DFT results

Crystal  Symmetry  System  Method  Remark  Calculated band gap [eV]
ordered CdSe0.75Te0.25  Cm  +1.2% isotropic strain within the (100) plane  HSE06@PBE  -  1.1
barium lead tin oxide Ba3PbSn2O9  P-3m1  -  DFT-PBEsol  -  0.0
intermetallic MnNi2Mg3  P4/mmm  -  DFT-HSE06  not the ground state; doubtful: it relaxed to a cell whose proportions differ from the given one's by over 8%  0.0
AgAu2InSb2  P-4m2  -  DFT-HSE06  -  0.0
RbBe4As2P  C2/m  -  PBE0  -  1.3
Mg5SnS4Te2  P3m1  on the lattice of Mg5ZnS4Te2  DFT (LDA)  -  1.2
In3BP4  R3m  -  DFT-HSE06  -  0.4
YPd2Tl3  P6/mmm  -  r2SCAN+D3(BJ)  -  0.0
Cd3PbS2Te2  R3m  -  DFT-r2SCAN  -  0.7
intermetallic NpZn3  Pm-3m  -  DFT-HSE06  not the ground state  0.0
SnHg2STe2  C2/m  in the SnPb2STe2 lattice  MS0  -  0.0
Hf2V7C6  P1  -  DFT-r2SCAN  -  0.0
lithium silver indium selenide LiAgIn2Se4  I-4  +1% isotropic strain within the (100) plane  DFT-r2SCAN  -  1.2
MgCN2  C2/m  -  rev-vdW-DF2  -  3.7
strontium magnesium iridium silicide SrMg2Ir4Si4  I-42m  at 7.5 GPa  DFT-HSE06  -  0.0
intermetallic CoCuAl2  I4/mmm  under uniaxial strain of +1% in the [110] direction  LAK  -  0.0